Simulation summary

We ran one-shot HSE06 on r²SCAN+rVV10 orbitals and geometries on a cubic-derived (Fm-3m) HfO2 (111) film with 3 layers of metal ions and vacuum on both sides (no adsorbates, symmetry imposed) (remark: not checked against measurements) and found that its energy of the parent bulk crystal relative to the bulk monoclinic (P21/c) phase is 238.1 meV per cation.
When an unsupported 12-cation-layer Hf0.5Zr0.5O2 (100) slab cleaved from the tetragonal P42/nmc phase (3.6 x 3.6 x 5.2 Å reference cell for hkl, interleaved Hf and Zr planes, uncovered surfaces) is calculated with r²SCAN on r²SCAN+rVV10 geometries (remark: not checked against measurements), the energy of the parent bulk crystal relative to the bulk monoclinic (P21/c) phase is 113.7 meV per cation.
We ran LDA on r²SCAN+rVV10 geometries on a free-standing ZrO2 slab (parent phase: non-polar orthorhombic Pbcn, orientation: (101), cation layers: 8) (planes indexed using lattice constants 5.0, 5.6, 5.2 Å, after adsorption of 2 H2O on each face of the 41 Å² cell) (remark: not checked against measurements) and found that its energy of the parent bulk crystal relative to the bulk monoclinic (P21/c) phase is 198.1 meV per cation.